La$_3$CS$_2$ (space group Fddd), (111) facet, top layer LaS, then S by r2SCAN → E$_{surf}$ 1.21 J/m^2
Ba$_5$Sb$_4$ (space group Cmce), Ge substituting for Sb (Ge$_{\mathrm{Sb}}$), 8f site at (0, 0.11, 0.61), most favorable growth conditions for the defect by r²SCAN+rVV10 with HSE06 band edges (remark: further charges may be stable) → defect formation energy E^f for a mid-gap Fermi level 0.31 eV
scandium sesquisulfide (Sc$_2$S$_3$) (space group Fddd), Li in an interstitial position (Li$_{\mathrm{i}}$) by r²SCAN with HSE06 band edges → (0/+1) charge transition level above the VBM 1.97 eV, (0/+1) charge transition level below the CBM 0.02 eV
RbZn$_2$(BO$_3$)Cl$_2$ (space group R32), O vacancy (V$_{\mathrm{O}}$) by r²SCAN with HSE06 band edges (remark: further charges may be stable) → (0/+2) charge transition level above the VBM 2.24 eV, (0/+2) charge transition level below the CBM 3.36 eV
Tm3Os (space group Pnma), (001) surface, ending in 2 Tm over Tm by r2SCAN → direction-averaged surface stress (tensile positive) 1.1 N/m
Zn$_2$GeAs$_4$ (space group Pnma), (101) facet, top layer Zn$_2$As, then As by r2SCAN → E$_{surf}$ 0.55 J/m^2
Sr$_3$GaP$_3$ (space group Cmce), (100) facet, top layer 2 Sr, then 2 P, from the bulk band edges by r²SCAN+rVV10 → ionization potential 3.47 eV
Mg$_2$OSe (space group Pmmn), Tm substituting for Mg (Tm$_{\mathrm{Mg}}$), 2a position (0.25, 0.25, 0.17), optimal growth conditions for forming this defect by r²SCAN with HSE06 band edges (remark: further charges may be stable) → defect formation energy ΔH$_D$,q (q = +1, E$_F$ = E$_V$) -1.83 eV, defect formation energy ΔH$_D$,q (q = 0, E$_F$ = E$_V$) 1.12 eV
Ca$_4$As$_3$ (space group Pbam), Ge substituting for As (Ge$_{\mathrm{As}}$), 4f position, fractional coordinates 0, 0.5, 0.12 by DD-RSH-CAM (remark: further charges may be stable) → (-1/0) charge transition level above the VBM 0.17 eV, (-1/0) charge transition level below the CBM 1.08 eV
CoSO4 (space group Pnma), (100) surface, ending in half a plane of Co over 3 O by r²SCAN+U → avg. surface energy γ$_s$ 0.91 J/m^2, position of filled surface states above the valence band edge 0.46 eV, offset of the empty surface band minimum below the bulk CBM 0.49 eV, mean tensile surface stress averaged over in-plane directions -1.4 N/m
(In$_{0.896}$Sc$_{0.104}$)$_2$O$_3$ (space group Ia$\bar{3}$), disordered solid solution by HSE06 → calculated energy gap including spin-orbit interaction 3.05 eV
orthorhombic ZnSb (space group Pbca), (100) surface, ending in Sb over Zn, from the bulk band edges by r2SCAN → electron affinity (EA) 4.25 eV